Simulation summary

Q: What does HSE06 with spin-orbit coupling give for cubic InGa$_{3}$Sb$_{4}$ [P$\bar{4}$3m, No. 215]?
A: The E$_{g}$,dir − E$_{g}$ (HSE06+SOC) is 0.00 eV and the HSE06 band gap reduction due to spin-orbit coupling is 0.25 eV.

Q: What does HSE06 with spin-orbit coupling give for orthorhombic HgBe$_{2}$Te$_{3}$ [Cmc2$_{1}$, No. 36]?
A: The E$_{g}$,dir − E$_{g}$ (HSE06+SOC) is 0.03 eV and the HSE06 band gap reduction due to spin-orbit coupling is 0.18 eV.

Task: estimate the HSE06 with spin-orbit coupling result for ilmenite-type CuVO$_{3}$ [R$\bar{3}$, No. 148].
Answer: E$_{g}$,dir − E$_{g}$ (HSE06+SOC) 0.04 eV and HSE06 band gap reduction due to spin-orbit coupling 0.02 eV

Task: estimate the HSE06 with spin-orbit coupling result for orthorhombic K$_{2}$Pd$_{3}$S$_{4}$ [Fmmm, No. 69].
Answer: E$_{g}$,dir − E$_{g}$ (HSE06+SOC) 0.16 eV and HSE06 band gap reduction due to spin-orbit coupling 0.00 eV

Q: What does HSE06 with spin-orbit coupling give for chalcopyrite-type zinc germanium diphosphide?
A: The E$_{g}$,dir − E$_{g}$ (HSE06+SOC) is 0.15 eV and the HSE06 band gap reduction due to spin-orbit coupling is 0.01 eV.

Task: estimate the HSE06 with spin-orbit coupling result for orthorhombic SrBi$_{2}$Se$_{4}$ [Pnma, No. 62].
Answer: E$_{g}$,dir − E$_{g}$ (HSE06+SOC) 0.03 eV and HSE06 band gap reduction due to spin-orbit coupling 0.66 eV

Q: What does HSE06 with spin-orbit coupling give for orthorhombic Ag$_{2}$CdGeSe$_{4}$?
A: The E$_{g}$,dir − E$_{g}$ (HSE06+SOC) is 0.00 eV and the HSE06 band gap reduction due to spin-orbit coupling is 0.04 eV.

Task: estimate the HSE06 with spin-orbit coupling result for monoclinic In$_{3}$SbSe$_{6}$ [C2/m, No. 12].
Answer: E$_{g}$,dir − E$_{g}$ (HSE06+SOC) 0.55 eV and HSE06 band gap reduction due to spin-orbit coupling 0.03 eV